formula, symmetry, case, method, remark, quadrupolar coupling constant C_Q for nitrogen-14 [MHz], Voronoi spin population of the atom [electrons]
wurtzite GaN, P63mc, "Fe_Ga–Ca_Ga pair, charge +1, spin 5/2, about Cs symmetry, nucleus: N with 3 Ga at 1.97 Å and 1 Ca at 2.31 Å, 5.3 Å from the atom with the most spin", r2SCAN on HSE06 geometries, the ground state is unsure, 2.43, 0.593
wurtzite AlN, P63mc, "Sc on Al's site next to Zr on Al's site, charge 0, spin 1/2, about C1 symmetry, nucleus: N with 2 Al at 1.83 to 1.84 Å, 1 Zr at 2.04 Å and 1 Sc at 2.06 Å, 2.04 Å from the atom with the most spin", r2SCAN on HSE06 geometries, -, 0.87, 0.051